## YPdGa (space group Pnma), (001) surface, ending in Y over Pd
r²SCAN results
vacuum work function: 3.14 eV

## enargite-type copper(I) tetrathiophosphate, neutral S monovacancy, 2a site (0, 0.14, 0.62), S-rich conditions
r²SCAN results
formation energy E_f: 1.78 eV

## As3SbSi2Zn2 (space group C2), O dopant on an As site, Wyckoff site 4c, atomic coordinates 0.25, 0.27, 0.74
r2SCAN with HSE06 band edges results
zero-phonon line (ZPL) for electron capture at q = 0: 0.84 eV
Franck–Condon shift for electron capture at charge 0: 0.19 eV
mean phonon energy ħω for electron capture at q = 0: 23 meV
lower bound on the HR factor for electron capture at charge 0: 8.2
classical barrier for nonradiative electron capture in the 0 charge state: 0.57 eV
photoluminescence peak energy for radiative recombination of a conduction-band electron with the defect in charge state 0: 0.65 eV

## scandium triiodide (space group R-3), Se dopant on an I site
r2SCAN+rVV10 with HSE06 band edges results
zero-phonon line (ZPL) for electron capture at q = 0: 2.15 eV
Franck–Condon shift for electron capture at charge 0: 0.53 eV
mean phonon energy ħω for electron capture at q = 0: 27 meV
lower bound on the HR factor for electron capture at charge 0: 19.7
classical barrier for nonradiative electron capture in the 0 charge state: 1.26 eV
photoluminescence peak energy for radiative recombination of a conduction-band electron with the defect in charge state 0: 1.62 eV

## BO3PSr3 (space group P63/mmc), La dopant on a Sr site, 2b position, fractional coordinates 0, 0, 0.25, optimal growth conditions for forming the defect
r2SCAN with HSE06 band edges results
remark: further charges may be stable
formation energy (charge +1, Fermi level at VBM): -1.44 eV

## AsMg2P3Si2 (space group C2), As monovacancy, under the most favorable growth conditions for the defect
r2SCAN with HSE06 band edges results
formation energy (charge +3, Fermi level at VBM): 1.38 eV
formation energy (charge +2, Fermi level at VBM): 1.66 eV
formation energy (charge +1, Fermi level at VBM): 2.00 eV
formation energy (charge 0, Fermi level at VBM): 2.90 eV
formation energy (charge -1, Fermi level at VBM): 4.20 eV

## L12 ScAl3 (space group Pm-3m), dilute Ag solute
r²SCAN results
remark: it replaces Al; with a chemical potential of -0.33 eV for the replaced atom
E_sol relative to the pure solute element: -0.17 eV

## MgTe2Zn (space group P-4m2), Al dopant on a Mg site
HSE06 results
remark: further charges may be stable
transition level (+1/−1) above E_v: 2.49 eV
transition level (+1/−1) below E_c: 0.05 eV